Computed values

rutile SnO₂ (#136), defect pair of a Nb-for-Sn substitution and a N-for-O substitution (Nb_Sn–N_O), in its lowest form at each charge / r²SCAN (remark: the pair may not be bound; its two charges lie on unlike sites or axes; not checked against measurements) / donor level (+1/0) above Ev 0.57 eV / pressure derivative of the (+1/0) level position above the valence-band maximum -5 meV/GPa / pressure coefficient of EC − ε(+1/0) 59 meV/GPa
free monolayer of h-BN, recoil ejection of N from the surface, kick along the outward normal to the N atom, which has 3 N-B bonds to the surface and is outermost, 4.06 nm² cell at 0 K, one trajectory after a recoil of 20.66 eV / r2SCAN molecular dynamics / normal kinetic energy of the N atom at 40.11 fs 1.62 eV / normal kinetic energy of the N atom at 51.81 fs 1.40 eV
amorphous In-Ga-Zn-O (In:Ga:Zn = 10:1:1), In atom (bonded to 5 O; 3.27 Å from the defect) at interstitial H (charge +1; as a hydroxyl; nearest metals In at 2.7 Å, In at 2.7 Å, In at 2.9 Å, Zn at 3.1 Å and In at 3.1 Å) / HSE06 on r2SCAN geometries (remark: such values missed their lab check, which had only other elements; a learned potential made the glass) / C_Q(¹¹⁵In) 221 MHz
wurtzite AlN (#186), defect pair of a Sc-for-Al substitution and a C-for-N substitution (Sc_Al–C_N), charge 0, spin 1/2, about C3v symmetry, nucleus: Sc with 3 N at 2.04 to 2.05 Å and 1 C at 2.12 Å, part of the defect, 2.12 Å from the atom with the most spin / HSE (remark: transition-metal guests' couplings missed their lab check) / isotropic ⁴⁵Sc hyperfine coupling constant A_iso 299 MHz / anisotropic hyperfine constant b of ⁴⁵Sc (A∥ = a + 2b) 32.1 MHz
initially bare monoclinic WO3(001), after replacing 3.7 O per nm² by 2 F each, 1.08 nm² cell / r2SCAN+rVV10 (remark: a rebuilt layer, which a real surface needn't reach; from a provisional projection) / ⟨ICOHP⟩ of F–W bonds, added F bound to 1 W -6.71 eV / avg. F-W bond order from ICOBI, added F on 1 W 0.78
(101) surface of α-cristobalite SiO₂ with OCH₃ at a coverage of 4.9 nm⁻², Al atom (in C2H6Al; bonded to 2 C, and to 2 O of the surface) of reacted AlMe3 (split into C2H6Al (on O) and C2H6 (with CH3 from the slab, with no bond to the surface)), coverage 0.61 per nm² / HSE06 ΔSCF on r2SCAN+rVV10 geometries (remark: its lab check passed, but had no case like this; its calibration, in a metal, may not carry over; other products may be lower) / Al 2p3/2 core ionization energy (relative to the vacuum level of the surface with no adsorbate, calibrated using one experimental peak) 77.76 eV
D1a Ni₄W, (101) top surface, current in that plane and perpendicular to [11-1], single crystal with fully diffuse surfaces / r2SCAN + a Boltzmann size-effect model (remark: not checked against measurements; its bulk resistivity comes from a calculation that missed its lab check) / resistivity at 295 K for a film thickness of 5 nm 47.0 μΩ cm / resistivity at 295 K for a film thickness of 10 nm 38.8 μΩ cm / resistivity at 295 K for a film thickness of 20 nm 34.7 μΩ cm
amorphous Ga-Zn-O with Ga:Zn = 1:5, Zn atom (bonded to 4 O; 2.96 Å from the defect) at interstitial H (charge -1; as H on metal; nearest metals Zn at 1.7 Å, Zn at 1.8 Å, Zn at 2.9 Å, Zn at 3.0 Å and Ga at 3.1 Å) / LAK on r2SCAN geometries (remark: such values missed their lab check; a learned potential made the glass; usually not the lowest form at this charge) / C_Q (e²qQ/h) of ⁶⁷Zn 21.1 MHz
amorphous In-Ga-O with In:Ga = 1:5, O atom (neighbours Ga at 1.86 Å (which has 5 O), Ga at 1.89 Å (5 O), Ga at 1.91 Å (4 O)), defect-free, quenched sample 6 / HSE06 ΔSCF on r2SCAN geometries (remark: not checked against measurements; a learned potential made the glass) / ΔBE(O 1s) relative to the O mean in the defect-free film 0.48 eV
orthorhombic (Pca2_1) Hf₀.₅Zr₀.₅O₂(001) ferroelectric capacitor with N-terminated TiN(111) electrodes at zero bias, 8 cation planes thick, ordered alloy, rock-salt TiN strained to fit the film, abrupt single-domain model, polarization counted from cubic fluorite, at the interface that the polarization points toward / r2SCAN+rVV10 (remark: not checked against measurements; an electrode reconstructed; the film reconstructed here) / interfacial O–Ti contact density (O in the film, Ti in the electrode) 1.3 per nm² / minimum d(O–Ti) across the interface (film O, electrode Ti) 2.00 angstrom / average contact length d_avg from oxygen in the film to titanium in the electrode 2.00 angstrom / interfacial Hf–N contact density (Hf in the film, N in the electrode) 6.3 per nm² / minimum d(Hf–N) across the interface (film Hf, electrode N) 2.26 angstrom / average contact length d_avg from hafnium in the film to nitrogen in the electrode 2.56 angstrom
ZB InP, defect pair of a S-for-P substitution and a N-for-P substitution (S_P–N_P), charge +1, Cs symmetry, local vibrational mode: the 3rd highest of 3 / PBEsol at r2SCAN's lattice / ω_harm (64-site cell, 1 k-point) 405 cm⁻¹
regular Si-Si bond + O, near the SiO₂/Si₀.₂₅Ge₀.₇₅(001) interface (Si₀.₂₅Ge₀.₇₅ relaxed), 0.7 Å into the Si0.25Ge0.75 from interface 2 / HISS (remark: one site in one model; one charge is only metastable; its rebonding leaves an atom further out short of a bond; the same calculation in HSE06 missed its lab check) / E(0/-1) − EV, with EV of Si₀.₂₅Ge₀.₇₅ 2.97 eV / E(0/-2) − EV, with EV of Si₀.₂₅Ge₀.₇₅ 2.10 eV / E(-1/-2) − EV, with EV of Si₀.₂₅Ge₀.₇₅ 1.22 eV
amorphous InGaZnO4, In atom (with a share of the trapped electrons; neighbours O at 2.17, 2.22 and 2.23 Å; nearest metal Zn at 2.58 Å; 1.42 Å from the defect) at an O vacancy with one H 2.7 Å away (charge -1; as H on metal; the missing O was bonded to 1 In and 3 Zn; the metals nearest to the vacant site are In at 1.4 Å, Zn at 2.2 Å, Zn at 2.4 Å, Zn at 3.0 Å and In at 3.2 Å) / HSE06 on r2SCAN geometries (remark: such values missed their lab check, which had only other elements; a learned potential made the glass; metals trap two of the electrons, and in HSE06 such forms are almost never as stable as charge +1; includes a lasting rearrangement of the glass) / C_Q(¹¹⁵In) -297 MHz / quadrupolar asymmetry 0.45
amorphous Ga-Zn-O with Ga:Zn = 5:1, Ga atom (neighbours O at 1.81, 1.82, 1.83 and 1.89 Å; nearest metal Ga at 3.14 Å; 2.42 Å from the defect) at interstitial H (charge +1; as a hydroxyl; nearest metals Ga at 2.4 Å, Ga at 2.4 Å, Ga at 2.8 Å, Ga at 3.0 Å and Ga at 3.1 Å) / HSE06 ΔSCF on r2SCAN geometries (remark: not checked against measurements; a learned potential made the glass; without the cell's charged background, about 0.2 eV higher per unit of positive charge) / ΔBE(Ga 2p) relative to the Ga mean in the defect-free film 0.22 eV
an adlayer of C2H5 on Al-terminated Ni2Al3(10-11), 1.21 nm² cell / rev-vdW-DF2 / Φ(θ = 6.6 nm⁻²) 4.16 eV / mean Bader partial charge summed over each adsorbate, at 6.6 adsorbates per square nanometer -0.71 e / Φ(θ = 8.3 nm⁻²) 4.25 eV / mean Bader partial charge summed over each adsorbate, at 8.3 adsorbates per square nanometer -0.69 e
carbon vacancy near the interface of SiO₂ with the two polar faces of 4H-SiC in model 3, 1.2 Å into the 4H-SiC from interface 1, the Si face, (0001), of 4H-SiC against SiO2, at a site bonded to 4 Si / TASK (remark: one site in one model; not converged with the cell's size; the same calculation in HSE06 missed its lab check) / effective electron correlation energy, U_eff, of the defect in charge state -1 -0.02 eV
MgO (#225), defect pair of a Sc-for-Mg substitution and a Li-for-Mg substitution (Sc_Mg–Li_Mg), charge +1, spin 1/2, about Cs symmetry, nucleus: O with 6 Mg at 2.08 to 2.13 Å, 2.94 Å from the atom with the most spin, mean of 2 alike / PBEsol on HSE06 geometries (remark: HSE06, which gave the structure, may spread the hole too far) / a_iso(¹⁷O) -0.69 MHz / ¹⁷O anisotropic hfi parameter (A∥ − a)/2 -5.12 MHz / eQV_zz/h at the ¹⁷O nucleus -0.66 MHz / atomic spin population (Voronoi partitioning) 0.032 electrons
monoclinic Ga₂O₃, P-for-O substitution (P_O), charge -1, at a 3-fold site of O, Cs symmetry / PBEsol at r2SCAN's lattice / average distance between the defect P atom and 3 neighboring Ga atoms 2.243 angstrom
amorphous In-Ga oxide (In:Ga = 1:1), O atom (bonded to 2 In and 2 Ga; 2.33 Å from the defect) at interstitial H (charge +1; as a hydroxyl; nearest metals Ga at 2.5 Å, In at 2.7 Å, In at 2.7 Å, Ga at 2.8 Å and In at 3.1 Å) / r²SCAN (remark: such values missed their lab check; a learned potential made the glass) / ¹⁷O quadrupolar coupling constant C_Q 2.60 MHz / quadrupolar asymmetry 0.62
the reaction Ni(dmap)2* → Ni(dmap)* + dmap* on Ni/Si-terminated NiSi(111) precovered with 3.9 I per nm², 1.54 nm² cell, dmap: 1-dimethylamino-2-propoxide / harmonic transition-state theory on rev-vdW-DF2 (remark: this method missed its lab check on clean surfaces' barriers; any barrier to entering the layer is left out; may be too fast, as any rise to the separated fragments isn't counted) / log10(reaction probability per collision from the gas) at 300 °C, site blocking by the layer ignored 0.0
monoclinic ZrO₂ (#14), Ga-for-Zr substitution (Ga_Zr), charge -1, no free-carrier scattering, 1e20 defects/cm³ / HSE06 (partly with r2SCAN force constants) + T-matrix and Boltzmann transport (remark: the same calculation in r2SCAN missed its lab check on dopants that give free carriers; the defect's scattering is probably a little low; the host's anharmonic force constants fit less well than usual) / mean phonon relaxation rate due to defect scattering at 1.5 THz 2.3 ns⁻¹ / mean phonon relaxation rate due to defect scattering at 2 THz 9.5 ns⁻¹ / mean phonon relaxation rate due to defect scattering at 4 THz 85 ns⁻¹
YAG (Y3Al5O12) (Ia-3d), Cr on Y's site / HSE (remark: this method missed its lab check) / lowest stable charge state -1 e
amorphous In-Ga-Zn-O (In:Ga:Zn = 5:1:6), O atom (bonded to 1 In and 3 Zn; 3.49 Å from the defect) (the higher in coupling of 2 such) at an O vacancy with one H 3.7 Å away (charge -1; as H on metal; the missing O was bonded to 2 In and 2 Zn; the metals nearest to the vacant site are Zn at 1.8 Å, In at 2.0 Å, Zn at 2.3 Å, In at 2.7 Å and In at 3.4 Å) / LAK on r2SCAN geometries (remark: such values missed their lab check; a learned potential made the glass; it may ionize in a larger cell; metals trap two of the electrons, and in HSE06 such forms are almost never as stable as charge +1) / ¹⁷O quadrupolar coupling constant C_Q 2.62 MHz
adsorbate-free cubic-phase TaN(100) with structural distortion, Hf atom (bonded to 4 I, and to N of the surface) of intact adsorbed HfI4, coverage 0.65 per nm² / RPBE ΔSCF on r2SCAN+rVV10 geometries (remark: its lab check passed, but had no case like this; the thin slab distorts; the surface is metastable, as it has a lower form; the slab is probably too thin, so it may be 0.4 eV off; its calibration, in a metal, may not carry over; less sure for a transition metal in a compound) / Hf 4f7/2 binding energy (referenced to the Fermi level, calibrated to one measured line) 15.30 eV
BiSbTe₃ (#10), Fe-for-Bi substitution (Fe_Bi), an ordered alloy, with the pure elements as reservoirs / rev-vdW-DF2 with HSE06 band edges (remark: an unsure finite-size correction; not checked against measurements) / formation energy (EF = Eg/2) 1.33 eV / most stable charge state with the Fermi level at midgap -1 e
HCOOH* → CHOH* + O* on Ru(0001) at an hfac precoverage of 1.3 nm⁻², 1.59 nm² cell, hfac: hexafluoroacetylacetonate / rev-vdW-DF2 (remark: this method missed its lab check on clean surfaces' barriers; an adsorbed state may be short-lived) / intrinsic activation energy of the surface step, from the adsorbed reactant 0.93 eV
aqueous conversion of [Sc(C6H6O7)(H2O)4]⁺ (distorted pentagonal bipyramidal, singlet, ligand bound by 1 alcohol OH and 2 carboxyl O, protonated at carboxyl O and coordinated alcohol O) to [Sc(C6H6O7)(H2O)5]⁺ (capped trigonal prismatic, singlet, ligand bound by 2 carboxyl O, protonated at alcohol O and carboxyl O), balanced by liquid water; ligand, in any protonation state: citrate / ωB97M-V/SMD//B3LYP-D4 with no outer waters (remark: not checked against measurements) / standard free energy change ΔG° at 25 °C 25.4 kJ mol⁻¹
aqueous Ge(OH)₃-OGe(OH)₃ + H₃PO₄ reaction (Ge–O cleavage, GeO₂ cluster model), 2 further explicit waters, etchant at 1 mol/L, associative path / r2SCAN-D4/SMD//B3LYP-D4 (remark: this method missed its lab check; the change with temperature is unreliable) / log₁₀(k_TST/s⁻¹) per bond (80 °C, [etchant] = 1 M) 8.2 / log₁₀(k_TST/s⁻¹) per bond (160 °C, [etchant] = 1 M) 7.0
gas-phase ligand-transfer reaction leading from IrCl(CO)₃ + Al(N(CH₃)₂)3 to Ir(N(CH₃)₂)(CO)₃ + Al(N(CH₃)₂)2Cl / ωB97X-D3(BJ) / new Ir–N bond length in the first product 1.98 angstrom / Mayer bond index for the Ir-N bond formed in the first product 0.78 / Hirshfeld partial charge on the Ir atom of the first product 0.05 e / Al-Cl distance (new bond, second product) 2.10 angstrom / Mayer bond order of the second product's new aluminum–chlorine bond 1.13 / Hirshfeld charge of the aluminum atom in the second product 0.57 e
amorphous In-Ga-Zn-O (In:Ga:Zn = 5:1:3), In atom (with a share of the trapped electrons; neighbours O at 2.08, 2.25 and 2.37 Å; nearest metal Zn at 2.81 Å; 2.73 Å from the defect) at interstitial H (charge -1; as a hydroxyl; nearest metals In at 2.3 Å, Zn at 2.5 Å, In at 2.5 Å, In at 2.7 Å and Zn at 3.0 Å) / HSE06 ΔSCF on r2SCAN geometries (remark: not checked against measurements; a learned potential made the glass; metals trap two of the electrons, and in HSE06 such forms are almost never as stable as charge +1; includes a lasting rearrangement of the glass; without the cell's charged background, about 0.2 eV higher per unit of positive charge) / ΔBE(In 3d) relative to the In mean in the defect-free film -0.08 eV
MoO₂F₂ + BCl₃ → MoO₂ClF + BCl₂F (gas-phase ligand exchange) / ωB97M-V//ωB97X-D3(BJ) (remark: not checked against measurements) / enthalpy of activation at 298 K (singlet pathway, from separated reactants) 9.2 kJ mol⁻¹
HCOOH* → CHOH* + O* on Mo(321) precovered with 3.6 N(CH₃)₂/nm², 1.11 nm² cell / harmonic transition-state theory on rev-vdW-DF2 (remark: this method missed its lab check on clean surfaces' barriers) / log10 of the forward rate coefficient in s⁻¹ at 200 °C 8.4 / log10 of the forward rate coefficient in s⁻¹ at 300 °C 9.2 / log10 of the forward rate coefficient in s⁻¹ at 400 °C 9.8